First-principles data

Task: estimate the r²SCAN result for Ag2AlCu2 in Immm, No. 71 (+1.2% (100) biaxial strain).
Answer: longest Al–neighbour distance in the first coordination sphere 2.929 Å and ε_⊥ (normal to the (100) plane) -1.299 %

Q: What does PBE give for beta-quartz O2Si (+1.6% (10-10) biaxial strain) (remark: doubtful)?
A: The hole effective mass (harmonic mean over directions) is 2.946 m₀ and the total energy per atom referenced to zero strain is 4.427 meV/atom.

Task: estimate the AM05 result for MoNRu in I-4m2, No. 119.
Answer: density of states within about 0.2 eV of the Fermi energy 0.814 states/eV per atom

Task: estimate the PBE result for GaAlO3 in R3c (-2% uniaxial strain along [0001]).
Answer: total energy per atom referenced to zero strain 4.088 meV/atom

Q: What does PBE give for IrCu in P-6m2?
A: The frequency of the lowest Γ-point optical mode (negative values denote imaginary frequencies) is 97.79 1/cm.

Task: estimate the PBE0@PBE result for Al3As2Sb in P3m1, No. 156.
Answer: calculated smallest valence-to-conduction band gap at the same k-point 1.710 eV

Task: estimate the rev-vdW-DF2 result for O2PbSn in P4mm, No. 99 (+1.2% (001) biaxial strain).
Answer: calculated smallest valence-to-conduction band gap at the same k-point 1.860 eV

Task: estimate the PBE result for MgS2SeZn2 in P3m1, No. 156 (at 2 GPa).
Answer: unit-cell edge length a 3.932 Å, unit cell dimension c 9.656 Å, D_calc 3.830 g/cm3 and average distance from each atom to its closest neighbor 2.365 Å

Q: What does PBE give for CCr2NNbRu in Pm, No. 6?
A: The volume is 11.2 Å³/atom.

Task: estimate the HSE06 result for ordered InSe0.5S0.5 in P3m1, No. 156.
Answer: calculated VBM–CBM gap 1.33 eV

Q: What does HSE06@PBE give for CuPt-type In0.5Ga0.5P (at 0.5 GPa)?
A: The calculated VBM–CBM gap is 1.49 eV.
When In0.5Ga0.5P (CuPt-ordered, R3m) at ambient pressure is measured, the band gap is 1.85 eV (298 K, ordered alloy, smallest gap observed).

Q: What does PBEsol give for O3WZn in R-3c, No. 167?
A: The D_calc is 9.368 g/cm3, the average distance from each atom to its closest neighbor is 2.003 Å, the unit-cell edge length a is 5.421 Å, the unit cell dimension c is 12.42 Å and the avg. NN distance at the W site (6 neighbors) is 2.005 Å.

Task: estimate the MACE-MPA-0 (machine-learned potential) result for Co3Fe in C2/m, No. 12.
Answer: E_form 0.03 eV per atom

Q: What does LDA give for NbSe4Sn in P-3m1, No. 164?
A: The density of states within about 0.2 eV of the Fermi energy is 0.382 states/eV per atom.

Q: What does PBEsol give for zinc-blende BiGa?
A: The density of states within about 0.2 eV of the Fermi energy is 0.106 states/eV per atom, the arithmetic mean of the Voigt and Reuss shear moduli is 20.86 GPa, the Hill Young's modulus E_H is 53.63 GPa, the single-crystal elastic constant C11 is 60.68 GPa, the single-crystal elastic constant C12 is 32.25 GPa and the single-crystal elastic constant C44 is 26.97 GPa.

Q: What does PET-OMat-S+D3(BJ) (machine-learned potential) give for MgO3Zn2 in P3m1, No. 156 (+3% (10-10) biaxial strain)?
A: The total energy per atom referenced to zero strain is 12.22 meV/atom and the half-trace of the in-plane stress tensor (compression negative) is 5.404 GPa.

Q: What does PBE give for ordered W0.75Mo0.25O3 in R-3, No. 148?
A: The E_form is -2.08 eV per atom.

Task: estimate the PBE result for an atomically thin sheet of ClPZn2 (keeping the Zn2PBr lattice) (remark: doubtful).
Answer: E_vac − E_CBM 3.71 eV

Q: What does rigid-ion Morse (force field) give for GeO6Si2 in C222, No. 21 (-2% [100] uniaxial strain)?
A: The volume is 14.8 Å³/atom.

Task: estimate the LDA result for Cd2MnS2Se in P3m1, No. 156 (remark: not the ground state).
Answer: CBM effective mass 0.08 m₀

Task: estimate the PBEsol result for Al3C3La in P6_3/mmc, No. 194 (-2.4% (0001) biaxial strain).
Answer: density of states within about 0.4 eV of the Fermi energy 0.218 states/eV per atom and half-trace of the in-plane stress tensor (compression negative) -8.863 GPa

Q: What does PBEsol+SOC give for BiCsMg in P4/nmm, No. 129?
A: The single-crystal elastic constant C44 is 6.82 GPa, the Poisson's ratio from the Hill-averaged bulk and shear moduli is 0.235, the longitudinal sound velocity v_l (polycrystalline) is 2.339 km/s, the S-wave velocity of the polycrystalline material is 1.377 km/s and the Debye temperature Θ_D from the average sound velocity is 135.7 K.

Task: estimate the PBEsol result for Pb3S4Sn in Cmmm, No. 65.
Answer: volume 25.2 Å³/atom

Task: estimate the PBE result for Al4AsP2Sb in R3m, No. 160.
Answer: bulk modulus K 67 GPa